Calculated properties

InGaZnO₄ in a low-density amorphous state at 5.24 g/cm³, O atom (neighbours Ga at 1.86 Å (which has 3 O), Ga at 1.88 Å (4 O), In at 2.08 Å (5 O); 2.97 Å from the defect) at an O vacancy (charge +1; the missing O was bonded to 2 In and 1 Ga; nearest metals Ga at 1.8 Å, In at 2.3 Å, In at 2.4 Å, Ga at 3.2 Å and In at 3.4 Å); LAK on r²SCAN geometries (remark: a learned potential made the glass; this form is never the stable one in HSE06); net s spin on the atom (in its PAW sphere): 0.005 electrons; net p spin on the atom (in its PAW sphere): 0.041 electrons